InGaO3 (space group R32), under biaxial strain of -1.5% in the (0001) plane by PBE+D3(BJ) -> effective mass of electrons 0.17 m0
YTaO4 (space group Cmmm) by DFT-LDA (remark: doubtful) -> effective mass of electrons 0.85 m0
ZrSiC2 (space group P3m1), (0001) biaxial strain, ε∥ = +1.6%, ε⊥ = 0 by r²SCAN -> effective mass of electrons 0.78 m0
RbTlBi2O4 (space group C2) by GGA-PBE -> effective mass of electrons 0.60 m0
W4SSe6Te (space group Cm), (100) biaxial strain, ε∥ = -2.25%, ε⊥ = 0 by optB88-vdW (remark: doubtful) -> effective mass of electrons 0.45 m0
Ta2O5 (space group Cmmm), under biaxial strain of +1.2% in the (010) plane by GGA-PBEsol (remark: doubtful) -> effective mass of electrons 0.40 m0
Sn4S2TeSe (space group Pm), -2.4% biaxial strain in the (001) plane by rVV10 (remark: doubtful: the gap is so narrow that the bands may be inverted) -> effective mass of electrons 0.30 m0
MgSrO4 (space group I422) by GGA-PBEsol -> effective mass of electrons 0.87 m0
Ba2NF (space group P-3m1), under biaxial strain of +3% in the (0001) plane by GGA-PBEsol (remark: doubtful) -> effective mass of electrons 0.67 m0
InGa5P3As3 (space group P3m1), at 1.5 GPa by r²SCAN -> effective mass of electrons 0.12 m0
GaYBN3 (space group Cmcm) by rev-vdW-DF2 -> effective mass of electrons 0.49 m0
ZnCdSi2O6 (space group Cm), under biaxial strain of -0.75% in the (010) plane by GGA-PBEsol -> effective mass of electrons 0.31 m0
SnSi5Ge6 (space group Cm), ε_[010] = +0.5%, uniaxial by GFN1-xTB (tight binding) (remark: doubtful: the gap is so narrow that the bands may be inverted) -> effective mass of electrons 0.31 m0
chalcostibite CuSbS2 (space group Pnma), +1.6% biaxial strain in the (001) plane by GGA-PBE -> effective mass of electrons 0.42 m0
HfSiN2O (space group P2_1) by r²SCAN (remark: doubtful) -> effective mass of electrons 3.21 m0
chalcopyrite ZnSiAs2 by r²SCAN (remark: doubtful) -> effective mass of electrons 0.35 m0
SrLa4HgSe8 (space group I-4) by PBE+D3(BJ) -> effective mass of electrons 0.20 m0
MgSnO2 (space group P4mm), under 4 GPa by PBE+D3(BJ) (remark: doubtful) -> effective mass of electrons 0.58 m0
CdZnS2 (space group Cm) by GGA-PBE -> effective mass of electrons 0.16 m0
HfZrO4 (space group P-4m2) by DFT-LDA -> effective mass of electrons 0.77 m0
NaLaZr2O6 (space group Amm2) by revPBE (remark: doubtful) -> effective mass of electrons 0.82 m0
BaMoS4 (space group I41/a) by GGA-PBEsol (remark: doubtful: the result may have an error that comes from the set-up or the analysis) -> effective mass of electrons 1.45 m0
K2La2SiC3O12 (space group Pm), under biaxial strain of +0.75% in the (001) plane by GGA-PBEsol -> effective mass of electrons 1.00 m0
LiGaS2 (space group R3m) by RPBE -> effective mass of electrons 0.22 m0
Ca2PbSnO6 (space group Pmm2) by GGA-PBEsol -> effective mass of electrons 0.16 m0
half-Heusler ZrCoBi, (110) biaxial strain, ε∥ = +4.5%, ε⊥ = 0 by DFT-LDA (remark: doubtful) -> effective mass of electrons 1.81 m0
α-SnCN2H5I3 (space group Amm2), ε_[010] = -1.5%, uniaxial by r²SCAN -> effective mass of electrons 0.24 m0
3R-MoS2 (space group R3m) by DFT-LDA -> effective mass of electrons 0.58 m0 [expt.: MoS2 (P63/mmc): electron mass 0.85 m_e (approximate, electron-doped surface layer, density of order 1e13 cm-2, ARPES)]
NaAg3I4 (space group P-43m), -0.75% biaxial strain in the (001) plane by GGA-PBEsol -> effective mass of electrons 0.21 m0
HfTiS4 (space group P-3m1) by optB88-vdW -> effective mass of electrons 0.78 m0
Sc2GaAlO6 (space group P-6m2) by GGA-PBEsol -> effective mass of electrons 0.54 m0
GeSi7 (space group Pmm2), [100]–[010] shear strain: +3% by r²SCAN -> effective mass of electrons 0.27 m0